With r2SCAN+rVV10, we obtain for triclinic Ag<sub>2</sub>AsInSe<sub>4</sub> in P1 a VB1–VB2 splitting of 0.39 eV.
With r2SCAN, we obtain for tetragonal CaFr<sub>2</sub>H<sub>4</sub> in I4/mmm a VB1–VB2 splitting of 0.21 eV.
Calculations on Rb2PrDyTe4 in P2/m with r2SCAN+rVV10 yield a VB1–VB2 splitting of 0.00 eV.
Calculations on C12H10O2 in P-1 with r2SCAN+rVV10 yield a VB1–VB2 splitting of 0.18 eV.
Calculations on C19H16N2O2S in P-1 with r2SCAN+rVV10 yield a VB1–VB2 splitting of 0.11 eV.
Calculations on tetragonal P<sub>2</sub>SrZn<sub>2</sub> in I4/mmm with r2SCAN yield a VB1–VB2 splitting of 0.25 eV.
With r2SCAN+rVV10, we obtain for triclinic AlGaMgSe<sub>3</sub>Te in P1 a VB1–VB2 splitting of 0.13 eV.
Calculations on K4TlBr5 in I4/m with r2SCAN+rVV10 yield a VB1–VB2 splitting of 1.12 eV.
With r2SCAN, we obtain for monoclinic Nb<sub>2</sub>O<sub>8</sub>TiZn in P2 a VB1–VB2 splitting of 0.14 eV.
With r2SCAN, we obtain for Ag4SiS4 in C2 a VB1–VB2 splitting of 0.41 eV.
With r2SCAN+rVV10, we obtain for cubic Br<sub>6</sub>CuRb<sub>2</sub>Sc in Fm-3m a VB1–VB2 splitting of 0.00 eV.
With r2SCAN+rVV10, we obtain for orthorhombic BaPdSe<sub>3</sub>Th in Cmcm a VB1–VB2 splitting of 0.21 eV.
With r2SCAN+rVV10, we obtain for monoclinic Ce<sub>2</sub>LiS<sub>6</sub>Tl<sub>3</sub> in C2/m a VB1–VB2 splitting of 0.37 eV.
With r2SCAN, we obtain for monoclinic Ge<sub>3</sub>O<sub>8</sub>Zn<sub>2</sub> in C2/m a VB1–VB2 splitting of 0.53 eV.
Calculations on Rb6HBr3F2 in C2/m with r2SCAN+rVV10 yield a VB1–VB2 splitting of 1.06 eV.
Calculations on orthorhombic Br<sub>5</sub>Ca<sub>2</sub>Cs in Immm with r2SCAN+rVV10 yield a VB1–VB2 splitting of 0.08 eV.
Calculations on rhombohedral GaSb in R-3m with r2SCAN+rVV10 yield a VB1–VB2 splitting of 0.00 eV.
With r2SCAN+rVV10, we obtain for Sr2CaS3 in Immm a VB1–VB2 splitting of 0.00 eV.
With r2SCAN, we obtain for La3CF5 in C2/c a VB1–VB2 splitting of 0.00 eV.
With r2SCAN+rVV10, we obtain for Li2PbPdCl8 in P-1 a VB1–VB2 splitting of 0.21 eV.
Calculations on orthorhombic CsCuS<sub>4</sub>Sm<sub>2</sub> in Cmcm with r2SCAN+rVV10 yield a VB1–VB2 splitting of 0.00 eV.
With r2SCAN+rVV10, we obtain for RbHoCdBr6 in P-31c a VB1–VB2 splitting of 0.00 eV.
Calculations on orthorhombic BLaSe<sub>3</sub> in Pna2<sub>1</sub> with r2SCAN yield a VB1–VB2 splitting of 0.00 eV.
Calculations on triclinic C<sub>2</sub>H<sub>3</sub>KN<sub>8</sub>O<sub>2</sub> in P-1 with r2SCAN+rVV10 yield a VB1–VB2 splitting of 0.07 eV.